Computed values

## tetragonal ordered Mg0.25Hg0.25Zn0.5Te (I-4, no. 82)
r2SCAN meta-GGA results
energy of formation: -0.6 eV/atom

## orthorhombic ordered Cd0.5Zn0.5S0.75Se0.25 (Amm2, no. 38)
DFT-LDA results
volume: 22 Å³/atom